DFT results

With transition-state theory on rev-vdW-DF2//r2SCAN+rVV10 (no better than guessing on published processes), we obtain for the initial uptake of bis(ethylcyclopentadienyl)ruthenium after the inhibitor trimethoxy(phenyl)silane (100 Pa; a layer with a one-molecule gap in each cell wherever it stays) on pristine TiN(100) compared to amorphous Si<sub>3</sub>N<sub>4</sub> bearing NH<sub>2</sub> (4.3 nm⁻²) and NH (4.3 nm⁻²) (p<sub>precursor</sub> = 10 Pa) (remark: this method missed its lab check on sticking probabilities; first steps on ideal surfaces, not a film's selectivity; one patch of a glass that a learned potential made; the limits are for a further step that takes 1 s or no time; the slab has a lower form; this approach missed its lab check on selectivity; uptake on Si3N4 is rough; uptake on TiN(100) is rough) a lower limit of lg(r_TiN(100)/r_Si<sub>3</sub>N<sub>4</sub>) at 250 °C of 12.1, a lower limit of lg(r_TiN(100)/r_Si<sub>3</sub>N<sub>4</sub>) at 350 °C of 10.2, an upper limit of lg(R_TiN(100)/R_Si<sub>3</sub>N<sub>4</sub>) at T = 250 °C of 15.2 and an upper limit of lg(R_TiN(100)/R_Si<sub>3</sub>N<sub>4</sub>) at T = 350 °C of 12.9.